We ran hybrid DFT (HSE06) on the (010) facet of Pb₂Sn₂SeTe₃ [C2/m] (film thickness 4.4 Å) and found that its conduction band minimum below the vacuum level is 3.4 eV.

We ran hybrid DFT (HSE06) on Ag incorporated on the Y sublattice (Ag_Y) in yttrium boride (YB₄) [P4/mbm] (1 of 8 replaced) and found that its DOS near EF (about ±0.4 eV) is 0.111 states/eV per atom.

We ran WC on the (100) facet of ZrNbNO₃ [P2₁] (film thickness 14.9 Å) and found that its valence band maximum below the vacuum level is 6.7 eV.

When the (11-20) surface of KZnP [P63/mmc] (8.1 Å film) is calculated with DFT (r2SCAN), the valence band maximum below the vacuum level is 3.9 eV.

We ran DFT (r2SCAN) on Zr3TiN4 [I4/mmm] and found that its calculated bandgap is 0.0 eV.

We ran HISS on a neutral O vacancy in a sheet of H3OBr (35-atom cell) and found that its calculated largest gap near EF is 6.658 eV and its calculated E_gap (HOMO-LUMO) is 6.658 eV.

When aluminum indium oxide (AlInO₃) [C2/m] is calculated with mBJ (remark: doubtful), the hole effective mass (harmonic mean over directions) is 3.951 m0.

We ran DFT (LDA) on a neutral Sc vacancy defect (Vac_Sc) in Sc₃Ru₃Ge₂Si [P-62m] (27-atom supercell, referenced to the pure elements) (remark: doubtful: it includes the strain energy of another functional's geometry) and found that its E_form is 4.4 eV.

We ran DFT (PBEsol) on the (11-20) facet of ordered Rb₂S₀.₅Se₀.₅ [R-3m] (film thickness 8.3 Å) and found that its valence band maximum below the vacuum level is 3.4 eV.

When the (10-10) facet of intermetallic Mg₃VRh₄ [R-3m] (film thickness 5.0 Å) is calculated with rev-vdW-DF2, the calculated bandgap is 0.0 eV.

When intermetallic Hf₂Fe₂Cu [C2/c] is calculated with DFT (PBEsol), the formation energy per atom is -0.2 eV/atom.

We ran GAM on a neutral H interstitial defect (Hᵢ) in WMo₃S₆Se₂ [Imm2] (supercell size: 24 atoms) (remark: doubtful) and found that its calculated largest gap near EF is 0.753 eV.